compound & space group & case & theory & remark & result \\
\hline
YPdGa2 & Cmcm & - & r2SCAN & - & average DOS within approximately ±0.4 eV of the Fermi level 0.389 states/eV per atom \\
rhombohedral B1 I12 Zr6 & R-3 & - & r2SCAN & - & average DOS within approximately ±0.4 eV of the Fermi level 0.170 states/eV per atom \\
orthorhombic Ba5 Ga2 In1 & Fmmm & Zn$_\text{Ga}$, 1 of 8 replaced & r2SCAN & - & substitution energy 0.60 eV \\
Cs6Na3Ir3O2Cl16 & P1 & close pair & LC-ωPBE & doubtful: it includes the strain energy of another functional's geometry & pairwise interaction energy ΔE$_{int}$ (positive = repulsive) -0.167 eV \\
SrGe2I6 & - & neutral Ge-on-I antisite (next to 1 Ge and 2 Sr) in a sheet, 27-atom cell & HSE06 & doubtful & IP 5.81 eV \\
Zr3GaC & Cmcm & - & PBEsol & - & enthalpy of formation -0.74 eV per atom \\
orthorhombic Mo2 Nb1 Se8 Ti1 & Pmm2 & P$_\text{Se}$ (next to 1 Mo and 2 Ti), 1 of 16 replaced & rVV10 & - & average DOS within approximately ±0.4 eV of the Fermi level 0.521 states/eV per atom \\
tetragonal Cr1 F4 Sr1 & I4/mcm & Sr$_\text{i}^{0}$, 24-atom supercell & PBEsol & doubtful: two programs disagree under PBEsol & largest local magnetic moment (spin contribution) 4.112 μ_B \\